[G0W0@ωB97X-D3(BJ)//ωB97X-D3(BJ)] gaseous TeCl(OEt), name: chloro(ethoxo)tellurium (remark: not checked against measurements): electron binding energy of occupied level 14, numbered downward from the highest with degenerate levels taken together = 31.1 eV
[G0W0@ωB97X-D3(BJ)//ωB97X-D3(BJ)] gaseous ZnMe(NC4H8), name: methyl(pyrrolidino)zinc (remark: not checked against measurements): electron binding energy of occupied level 14, numbered downward from the highest with degenerate levels taken together = 16.6 eV, electron binding energy of occupied level 15, numbered downward from the highest with degenerate levels taken together = 16.7 eV, electron binding energy of occupied level 16, numbered downward from the highest with degenerate levels taken together = 16.9 eV, electron binding energy of occupied level 17, numbered downward from the highest with degenerate levels taken together = 18.9 eV, electron binding energy of occupied level 18, numbered downward from the highest with degenerate levels taken together = 18.9 eV, electron binding energy of occupied level 19, numbered downward from the highest with degenerate levels taken together = 21.8 eV
[G0W0@ωB97X-D3(BJ)//ωB97X-D3(BJ)] gaseous GaMe3(NHMe2), name: (dimethylamine)trimethylgallium (remark: not checked against measurements): electron binding energy of occupied level 14, numbered downward from the highest with degenerate levels taken together = 24.0 eV, electron binding energy of occupied level 15, numbered downward from the highest with degenerate levels taken together = 24.1 eV, electron binding energy of occupied level 16, numbered downward from the highest with degenerate levels taken together = 29.5 eV